formula & space group & theory & result \\
\hline
Ca2CoF6 & P21/c & r²SCAN+U & VB1–VB2 splitting in the spin channel of the VBM 0.00 eV; energy distance to the opposite-spin VBM 0.75 eV \\
hexagonal ordered Ba$_{0.25}$Sr$_{0.75}$MnO$_{3}$ & No. 187 & r²SCAN+U & VB1–VB2 splitting in the spin channel of the VBM 0.18 eV \\
rhombohedral RuSc$_{3}$K$_{4}$O$_{8}$ & No. 166 & r2SCAN & VB1–VB2 splitting in the spin channel of the VBM 0.09 eV \\
monoclinic CuAs$_{2}$O$_{6}$ & No. 15 & r2SCAN & VB1–VB2 splitting in the spin channel of the VBM 0.53 eV \\
Gd(SeO3)Br & Pnma & r2SCAN & VB1–VB2 splitting in the spin channel of the VBM 0.00 eV \\
KPd2F5 & Pnma & r2SCAN & VB1–VB2 splitting in the spin channel of the VBM 0.00 eV \\
BaMnIrO6 & P312 & r²SCAN+U & VB1–VB2 splitting in the spin channel of the VBM 0.39 eV \\
Li2CePuF8 & I-4 & r²SCAN+U & VB1–VB2 splitting in the spin channel of the VBM 0.13 eV \\
Co2Mn3S8 & C2/m & r2SCAN & VB1–VB2 splitting in the spin channel of the VBM 0.00 eV \\
cubic EuB$_{3}$H$_{12}$ & No. 226 & r2SCAN & VB1–VB2 splitting in the spin channel of the VBM 0.00 eV \\
monoclinic Mn$_{2}$SiP$_{4}$O$_{14}$ & No. 15 & r²SCAN+U & VB1–VB2 splitting in the spin channel of the VBM 0.08 eV \\
monoclinic Cr$_{2}$K$_{3}$P$_{3}$S$_{12}$ & No. 14 & r²SCAN+rVV10 & VB1–VB2 splitting in the spin channel of the VBM 0.00 eV \\
AgMn(SeO4)2 & P-1 & r2SCAN & VB1–VB2 splitting in the spin channel of the VBM 0.63 eV \\
huntite-type YFe$_{3}$B$_{4}$O$_{12}$ & No. 155 & r²SCAN+U & VB1–VB2 splitting in the spin channel of the VBM 0.14 eV \\
rhombohedral Fe$_{2}$CeBa$_{2}$O$_{6}$ & No. 166 & r²SCAN+U & VB1–VB2 splitting in the spin channel of the VBM 0.04 eV \\
Cs3HgMn2Cl9 & R-3m & r²SCAN+U+rVV10 & VB1–VB2 splitting in the spin channel of the VBM 0.00 eV \\